DFT results

[optB88-vdW] Rh (space group Fm-3m, #225): change in equilibrium volume relative to rev-vdW-DF2 = 1.8 %
[r2SCAN+rVV10] NiSi2 (space group Fm-3m): change in equilibrium volume relative to rev-vdW-DF2 = -3.3 %
[RPBE] B2 NiAl (space group Pm-3m, #221): change in equilibrium volume relative to rev-vdW-DF2 = 3.8 %
[RPBE] face-centered cubic Ni: change in equilibrium volume relative to rev-vdW-DF2 = 4.9 %
[RPBE] B2 IrAl (space group Pm-3m, #221): change in equilibrium volume relative to rev-vdW-DF2 = 2.5 %
[optB88-vdW] α-Sc: change in equilibrium volume relative to rev-vdW-DF2 = 0.0 %
[RPBE] fluorite-type CoSi2: change in equilibrium volume relative to rev-vdW-DF2 = 2.3 %
[RPBE] body-centered cubic Nb (remark: has imaginary modes): change in equilibrium volume relative to rev-vdW-DF2 = 3.4 %